First-principles data

According to r²SCAN, V<sub>Ni</sub>[0] in Ni<sub>2</sub>PtTi (space group #123) has a ΔM<sub>tot</sub> per vacancy of 0.00 μ_B.
At the r²SCAN level, TiNb7N12 (space group Pmm2) shows a heat of formation of -1.13 eV/atom.
At the r2SCAN+U+rVV10 level, CuO (space group #2) shows a crystallographic density D<sub>x</sub> of 6.63 g cm⁻³ and a formation energy with respect to competing phases of 47 meV per atom. In experiments on CuO (tenorite, C2/c), the density is 6.4 g/cm³.
According to r2SCAN+rVV10, the (100) face of As<sub>2</sub>InK<sub>3</sub> (space group #72) has a surface energy γ of 0.27 J m⁻².
At the HSE level, AgO<sub>6</sub>TaW (space group #146) shows an atomic volume of 12.9 A^3/atom.
At the r²SCAN level, Ge<sub>3</sub>Nb<sub>4</sub>Sc (space group #140) shows a shear modulus μ of 89 GPa and a Young's modulus of 226 GPa.
At the r2SCAN+rVV10 level, Ra<sub>3</sub>SeSi<sub>3</sub>Sn (space group #8) shows a calculated E<sub>g</sub> of 0.78 eV.
At the QSGW with the vertex level, corundum-type Ga<sub>2</sub>O<sub>3</sub> shows a bandgap E<sub>g</sub> (QSGW + vertex) of 6.13 eV and a lowest direct QP bandgap (QSGW incl. vertex correction) of 6.41 eV. As measured, it has a band gap of 5.1 eV (α, corundum) and a smallest direct gap of 5.3 eV (α (corundum)).